Calculated properties

At the r2SCAN meta-GGA level, the lutetium indium nitride Lu3InN (space group Pm-3m) (on the lattice of Sc3InN) shows an electron-phonon resistivity at 300 K of 17 μΩ·cm.

According to r2SCAN meta-GGA, TaNb2Au3 (space group P4/mmm) has an electron-phonon resistivity at 300 K of 15 μΩ·cm.

At the GGA-PBEsol level, TaNbVW (space group F-43m) shows an electron-phonon resistivity at 300 K of 12 μΩ·cm.

At the GGA-PBEsol level, AuInSn intermetallic (space group P63mc) shows an electron-phonon resistivity at 300 K of 19 μΩ·cm.

At the r2SCAN meta-GGA level, SrPd2GeP (space group I4mm) shows an electron-phonon resistivity at 300 K of 28 μΩ·cm.

At the GGA-PBEsol level, WNbRuNi intermetallic (space group Pmmm) shows an electron-phonon resistivity at 300 K of 13 μΩ·cm.

At the r2SCAN meta-GGA level, Hf4CN (space group Cmmm) shows an electron-phonon resistivity at 300 K of 23 μΩ·cm.

At the r2SCAN meta-GGA level, the tantalum tungsten carbide Ta2W3C5 (space group Amm2) shows an electron-phonon resistivity at 300 K of 32 μΩ·cm.

According to GGA-PBEsol, Mg4AlSn (space group P4/mmm) has an electron-phonon resistivity at 300 K of 15 μΩ·cm.

According to r2SCAN meta-GGA, the barium zinc silicide BaZn2Si (space group R-3m) (on the lattice of BaCu2Si) has an electron-phonon resistivity at 300 K of 35 μΩ·cm.

According to GGA-PBEsol, the zirconium platinum silicide Zr6PtSi2 (space group P-62m) has an electron-phonon resistivity at 300 K of 66 μΩ·cm.

At the r2SCAN meta-GGA level, BaInAu2Zn intermetallic (space group I-4m2) shows an electron-phonon resistivity at 300 K of 28 μΩ·cm.

According to GGA-PBEsol, the titanium gallium silicide Ti6GaSi (space group Pm-3) (remark: doubtful) has an electron-phonon resistivity at 300 K of 101 μΩ·cm.

According to GGA-PBEsol, the tantalum zinc carbide Ta2ZnC (space group R-3m) has an electron-phonon resistivity at 300 K of 30 μΩ·cm.

According to GGA-PBEsol, the tantalum tungsten nitride Ta3W2N5 (space group P-6m2) (on the lattice of Ta3Nb2N5) (remark: doubtful) has an electron-phonon resistivity at 300 K of 119 μΩ·cm.

According to GGA-PBEsol, Ba2Sr2Ag intermetallic (space group P4/mmm) has an electron-phonon resistivity at 300 K of 54 μΩ·cm.